Simulation summary

With optB88-vdW//r²SCAN+rVV10, we obtain for the reaction Si-H* + SiH3Me → Si-SiH2Me* + H2 (SiH3Me = methylsilane) on Si0.5Ge0.5(100)-(2×1), with one H on each dimer atom (1.22 nm² cell) (remark: not checked against measurements; one random arrangement of the alloy; other bonds change too) an energy of the adsorbed products relative to the separated reactants of -0.35 eV, a ΔE$_{rxn}$ (separated reactants → separated products) of -0.29 eV and a product desorption energy of 0.06 eV.
With r²SCAN ΔSCF on r²SCAN+rVV10 geometries, we obtain for an O atom (in CHOS; bonded to C) of reacted COS (turned into CHOS (with H from the slab, on Ru)) on Ru(0001)-(1×1)-H with H in all fcc hollows (adsorption density 0.99 nm⁻²) (remark: its lab check passed, but had no case like this; other products may be lower; a charge-transfer final state, so the main line may lie higher) an E$_{B}$(O 1s) (E$_{F}$ = 0, calibrated to one experimental line) of 531.31 eV.
With TASK, we obtain for hydrogen interstitial near the heterointerface of an amorphous Al$_{2}$O$_{3}$ film on amorphous In$_{3}$GaZn$_{2}$O$_{8}$ (0.2 Å from interface 2 in a-Al$_{2}$O$_{3}$, bonded to 1 O for q = +1 and to 1 Ga for q = -1) (remark: one site in one model; the H stays a proton, with its electrons on the stack's own atoms; the same calculation in HSE06 missed its lab check) a defect effective U parameter centered on charge state 0 of -3.14 eV.
Calculations on the reaction butanal → butanal* (bound by its C and its O) on amorphous HfO$_{2}$ with 6.7 OH per 100 Å² of surface (surface cell area 1.19 nm²) with rev-vdW-DF2//r²SCAN+rVV10 (remark: not checked against measurements; one patch of a glass that a learned potential made) yield an energy of the adsorbed products relative to the separated reactants of -0.67 eV.
With r2SCAN, we obtain for Si substituting for Al at the Σ9 (221)[1-10] symmetric tilt grain boundary in CsCl-type RuAl (1.25 solute atoms per nm²) a min. Si-Ru interatomic distance, d$_{min}$ of 2.27 Å, a min. Si-Al interatomic distance, d$_{min}$ of 2.75 Å, a net Bader charge of the Si solute atom of 0.69 e and a change in grain boundary normal expansion with respect to the clean boundary of -0.01 Å.
Calculations on W on Zr's site in Pb2ZrTiO6 [R3m] with r²SCAN with HSE06 band edges (remark: a further charge may be stable) yield a q$_{max}$ (stable charge states) of 2 e and a lower limit of the stable charge states of 0.00 e.
Calculations on N on the O site in monoclinic Ga$_{2}$O$_{3}$ (charge +2, spin 1/2, on the O site with 3 Ga at a mean 1.91 Å, about C1 symmetry, nucleus: Ga with 4 O at 1.79 to 1.96 Å, 2.8 Å from the atom with the most spin) with DD-PBE0 on HSE06 geometries yield an e²qQ/h for ⁶⁹Ga of 46.2 MHz and an atomic spin population (Voronoi partitioning) of 0.000 electrons.
Calculations on a Zn atom (bonded to 4 O; to 5 O without the defect; 3.43 Å from the defect) at interstitial H (charge -1; as H on metal; nearest metals In at 2.0 Å, In at 2.1 Å, Zn at 2.4 Å, Zn at 2.6 Å and Zn at 2.7 Å) in non-crystalline In-Zn oxide of metal composition In:Zn = 1:3 with r2SCAN (remark: not checked against measurements; a learned potential made the glass; usually not the lowest form at this charge; without the cell's charged background, about 0.2 eV higher per unit of positive charge; with the core hole its sign may differ) yield an initial-state zinc 1s core-electron binding energy minus its mean value in the film without defects of 0.31 eV and a change in the atom's initial-state Zn 1s binding energy on introducing the defect of -0.02 eV.
With r²SCAN+rVV10 on rescaled rev-vdW-DF2 geometries, we obtain for the Ga_Co defect 4.3 Å beneath the Co/Si-terminated (100) surface of CoSi (remark: the same calculation in rev-vdW-DF2 missed its lab check on pure metals; the slab may have a lower magnetic state; the clean slab may be magnetic) a formation energy of substitutional Ga on the Co site relative to GaH$_{3}$(g) − 3/2 H$_{2}$(g) and ferromagnetic Co(s) of 0.93 eV.
With r²SCAN+SOC, we obtain for Ni$_{2}$HfSb [P6$_{3}$/mmc] (r2SCAN-relaxed structure) an average Fermi velocity of 3.48 ×10⁵ m/s.
With optB88-vdW//rev-vdW-DF2, we obtain for CH$_{3}$CH$_{2}$C(O)CCCHCHCH(ads) on Mo(321) (remark: the same calculation in rev-vdW-DF2 missed its lab check) a ΔE$_{form}$ with CH$_{4}$, H$_{2}$O and H$_{2}$ gases as the energy reference of 4.96 eV.
With r2SCAN, we obtain for a Ga atom (bonded to 4 O; to 5 O without the defect; 2.92 Å from the defect) at an O vacancy holding one H (charge -1; as H on metal; the missing O was bonded to 1 Ga and 3 Zn; nearest metals Zn at 1.8 Å, Zn at 1.9 Å, Zn at 2.0 Å, Ga at 3.0 Å and In at 3.3 Å) in amorphous InGaZnO$_{4}$ (a-InGaZnO$_{4}$) (remark: such values missed their lab check; a learned potential made the glass; it may ionize in a larger cell; metals trap two of the electrons, and in HSE06 such forms are almost never as stable as charge +1) a ⁷¹Ga quadrupolar coupling constant C_Q of -24.4 MHz and an electric field gradient asymmetry parameter of 0.78.
Calculations on the reaction Hf* + F* + Hacac(g) → Hf(acac)* + HF(g) at a top Hf atom (originally bonded to 6 F) on non-crystalline HfF$_{4}$ (1.39 nm² supercell) with ωB97M-V//r²SCAN+rVV10 (remark: not checked against measurements; one site of one small amorphous model) yield a reaction energy for uptake of the ligand of -1.00 eV.
Calculations on wurtzite GaN with In on 33.3% of the cation sites ((0001) film at 0% biaxial strain, one quasi-random Ga32In16N48 cell, lowest unconstrained path found for polarization reversal in 48 formula units) with r2SCAN (remark: not checked against measurements) yield a ferroelectric switching energy barrier of 102.9 meV per formula unit.
With LAK on r²SCAN geometries, we obtain for a Zn atom (bonded to 4 O; to 5 O without the defect; 4.00 Å from the defect) at an O vacancy (charge +2; the missing O was bonded to 2 In, 1 Ga and 1 Zn; nearest metals Zn at 2.2 Å, Ga at 2.4 Å, In at 2.4 Å, In at 2.6 Å and Zn at 3.5 Å) in amorphous In-Ga-Zn oxide (In:Ga:Zn = 2:1:1) (remark: such values missed their lab check; a learned potential made the glass; the sign means little, as η is near 1) an electric quadrupole interaction constant C_Q(⁶⁷Zn) of -26.6 MHz.
With PBEsol, we obtain for Cl substituting for Mo at the coincidence interface of tetragonal MoSi2(110) with N-terminated wurtzite AlN(000-1) (solute coverage 1 atom per 0.71 nm², 4:9 coincidence cell, 0.1° rotation, AlN strained -2.8% and -3.1%) (remark: the same calculation in r2SCAN missed its lab check; an idealized interface, with no sites tried inside the AlN; the conductor would break within itself first; the fracture surfaces are metastable; includes a transfer of charge that parted faces wouldn't have) a Rice-Wang change in work of separation per solute atom, solute on the AlN fracture surface (negative if embrittling) of -3.31 eV.